DFT (r2SCAN) predicts that the (11-23) surface of Pb2GaTaO6 in R3 has a surface energy of 1.0 J/m². r²SCAN+rVV10 gives TiTa₃S₆ in P6₃22 a largest atomic moment of 0.89 μB, a size of the spin polarisation at Fermi level of 94 % and a lead of parallel spins over the best other order of 6 meV per magnetic atom. DFT (r2SCAN) gives LaWO₄Cl in P2₁/c a shear modulus of 34 GPa and a Young's modulus of 88 GPa. r²SCAN+rVV10 predicts that CsNaLa₂Th₅Sb₈ in P2/m has a density of 7.30 g/cm³, an energy above competing phases of 33 meV/atom, a cohesive energy of 4.88 eV/atom and a states at Fermi level of 0.41 per eV per atom. DFT (r2SCAN) gives K3VO4 in P63 a density of 2.14 g/cm³ and a cohesive energy of 4.62 eV/atom. r²SCAN+rVV10 predicts that MgB₂C₂ in Cmce has a formation energy of -0.2 eV per atom. r²SCAN+rVV10 predicts that AgAlSeS in Pna2₁ has a volume of 23 Å³ per atom. DFT (r2SCAN) predicts that Ti4Sb3Te in P63/mmc has a bulk modulus of 85 GPa. r²SCAN, averaged at 300 K, over all directions predicts that 8H-silicon carbide in P6₃mc has a mean hole mass of 1.24 mₑ. Experiment gives SiC (4H, P63mc) a hole mass of 1 m_e (300 K). hybrid DFT (HSE06) predicts that KTiOF₃ in R3 has a formation energy of -3.2 eV per atom. r²SCAN+rVV10 predicts that HgBeTe₂ in Pmc2₁ has a net magnetic moment of 0.0 μB per atom. r²SCAN+U gives CuV2O6 in C2/c a formation energy of -1.9 eV per atom.